{"formula": "gaseous LaCp", "case": "name: (cyclopentadienyl)lanthanum", "xc": "binary-encounter-Bethe (BEB) theory on G0W0 levels//ωB97X-D3(BJ)", "remark": "not checked against measurements; a ground state's spin is unsure; spin-contaminated", "total electron-impact ionization cross section at 50 eV [Å²]": 21.0, "total electron-impact ionization cross section at 70 eV [Å²]": 20.8, "total electron-impact ionization cross section at 100 eV [Å²]": 19.3, "total electron-impact ionization cross section at 200 eV [Å²]": 14.5, "total electron-impact ionization cross section at 500 eV [Å²]": 8.16, "total electron-impact ionization cross section at 1000 eV [Å²]": 4.87}
{"formula": "gaseous Mo(OEt)", "case": "name: ethoxomolybdenum", "xc": "binary-encounter-Bethe (BEB) theory on G0W0 levels//ωB97X-D3(BJ)", "remark": "not checked against measurements", "total electron-impact ionization cross section at 50 eV [Å²]": 14.3, "total electron-impact ionization cross section at 70 eV [Å²]": 14.9, "total electron-impact ionization cross section at 100 eV [Å²]": 14.4, "total electron-impact ionization cross section at 200 eV [Å²]": 11.4, "total electron-impact ionization cross section at 500 eV [Å²]": 6.72, "total electron-impact ionization cross section at 1000 eV [Å²]": 4.08}
{"formula": "gaseous Co(MeCp)(C4H6)", "case": "name: (butadiene)(methylcyclopentadienyl)cobalt", "xc": "binary-encounter-Bethe (BEB) theory on Hartree-Fock orbitals with an ωB97M-V threshold", "remark": "not checked against measurements; its ionization threshold is unsure", "total electron-impact ionization cross section at 50 eV [Å²]": 23.1, "total electron-impact ionization cross section at 70 eV [Å²]": 25.0, "total electron-impact ionization cross section at 100 eV [Å²]": 25.0, "total electron-impact ionization cross section at 200 eV [Å²]": 20.7, "total electron-impact ionization cross section at 500 eV [Å²]": 12.7, "total electron-impact ionization cross section at 1000 eV [Å²]": 7.82}
{"formula": "gaseous Ge(NMe2)3", "case": "name: tris(dimethylamido)germanium", "xc": "binary-encounter-Bethe (BEB) theory on G0W0 levels//ωB97X-D3(BJ)", "remark": "not checked against measurements", "total electron-impact ionization cross section at 50 eV [Å²]": 29.1, "total electron-impact ionization cross section at 70 eV [Å²]": 30.5, "total electron-impact ionization cross section at 100 eV [Å²]": 29.4, "total electron-impact ionization cross section at 200 eV [Å²]": 23.0, "total electron-impact ionization cross section at 500 eV [Å²]": 13.3, "total electron-impact ionization cross section at 1000 eV [Å²]": 8.03}
{"formula": "gaseous Hf(SH)3", "case": "name: tris(sulfanyl)hafnium", "xc": "binary-encounter-Bethe (BEB) theory on G0W0 levels//ωB97X-D3(BJ)", "remark": "not checked against measurements", "total electron-impact ionization cross section at 50 eV [Å²]": 17.7, "total electron-impact ionization cross section at 70 eV [Å²]": 17.8, "total electron-impact ionization cross section at 100 eV [Å²]": 16.5, "total electron-impact ionization cross section at 200 eV [Å²]": 12.3, "total electron-impact ionization cross section at 500 eV [Å²]": 6.87, "total electron-impact ionization cross section at 1000 eV [Å²]": 4.09}
{"formula": "gaseous MoMe", "case": "name: methylmolybdenum", "xc": "binary-encounter-Bethe (BEB) theory on G0W0 levels//ωB97X-D3(BJ)", "remark": "not checked against measurements", "total electron-impact ionization cross section at 50 eV [Å²]": 10.8, "total electron-impact ionization cross section at 70 eV [Å²]": 10.9, "total electron-impact ionization cross section at 100 eV [Å²]": 10.3, "total electron-impact ionization cross section at 200 eV [Å²]": 7.89, "total electron-impact ionization cross section at 500 eV [Å²]": 4.53, "total electron-impact ionization cross section at 1000 eV [Å²]": 2.72}
{"formula": "gaseous WBr2", "case": "name: tungsten dibromide", "xc": "binary-encounter-Bethe (BEB) theory on G0W0 levels//ωB97X-D3(BJ)", "remark": "not checked against measurements", "total electron-impact ionization cross section at 50 eV [Å²]": 14.7, "total electron-impact ionization cross section at 70 eV [Å²]": 14.7, "total electron-impact ionization cross section at 100 eV [Å²]": 13.7, "total electron-impact ionization cross section at 200 eV [Å²]": 10.3, "total electron-impact ionization cross section at 500 eV [Å²]": 5.81, "total electron-impact ionization cross section at 1000 eV [Å²]": 3.46}
{"formula": "gaseous RuCpEt(CO)", "case": "name: carbonyl(cyclopentadienyl)(ethyl)ruthenium", "xc": "binary-encounter-Bethe (BEB) theory on G0W0 levels//ωB97X-D3(BJ)", "remark": "not checked against measurements", "total electron-impact ionization cross section at 50 eV [Å²]": 27.0, "total electron-impact ionization cross section at 70 eV [Å²]": 28.4, "total electron-impact ionization cross section at 100 eV [Å²]": 27.7, "total electron-impact ionization cross section at 200 eV [Å²]": 22.1, "total electron-impact ionization cross section at 500 eV [Å²]": 13.0, "total electron-impact ionization cross section at 1000 eV [Å²]": 7.91}